Simulation summary

Cu3Au-type Pt$_{3}$Ti, on the lattice of TiAl3 | TPSS (remark: doubtful) | electronic density of states near the Fermi level (within about 0.2 eV) 0.383 states/eV per atom
ZnMgO$_{2}$ in C2/m, at 2.5 GPa | r²SCAN | volume per atom 9 Å³ per atom
MoW$_{3}$Se$_{4}$Te$_{4}$ in Pmm2 | r²SCAN | m$_{h}$* (harmonic average over directions) 1.114 mₑ
Sc$_{2}$Ge$_{2}$Se$_{5}$ in P-3m1 | HSE06 | calculated bandgap 1.2 eV
CdScAlTe4 in I-4 | SevenNet-l3i5 (machine-learned potential) | formation energy -0.7 eV per atom
MoWS$_{4}$, 2D sheet | HSE06@PBE | calculated bandgap 2.4 eV
BiCuK$_{2}$Br$_{6}$ in Fm-3m, on the lattice of K2CuBiI6 | GGA-PBE | calculated lowest direct bandgap 1.163 eV
VTa$_{3}$Se$_{10}$ in Pm | LDA | electronic density of states near the Fermi level (within about 0.4 eV) 0.513 states/eV per atom
Mo3Fe3GaGe in Pm, on the lattice of Mo3Fe3SnGe | GGA-PBE | mean distance to the closest neighbouring atom 2.622 Å | mean distance between the gallium site and the 12 closest atoms 2.772 Å
AlGa$_{5}$InSb$_{7}$ in R3m, +2.4% biaxial strain in the (10-10) plane | GGA-PBE | calculated bandgap 0.0 eV
Ga$_{7}$Te$_{10}$ in R32, at 4 GPa | HSE06@PBE | calculated lowest direct bandgap 1.551 eV
Pb3SrNb2O9 in P-3m1 | PBE0@PBE | calculated lowest direct bandgap 4.867 eV